Crystal	Symmetry	System	Functional	Result
Sc3AlN4	Cmmm	-	DFT (PBE)	ΘD (elastic) 889.6 K
AlGa3P4	P-43m	on the lattice of AlIn3P4	DFT-LDA	computed band gap 0.8 eV
ordered Mg0.5Zn0.5Ni	Fm-3m, #225	-	PET-OMat-S (machine-learned potential)	mean atomic volume 13 Å³ per atom
MoW2GeSi5	Cm, #8	uniaxially strained by -2% along [010]	DFT (PBE)	d_max from Mo to its first coordination shell 2.711 Å; average strain perpendicular to the loading direction 0.312 %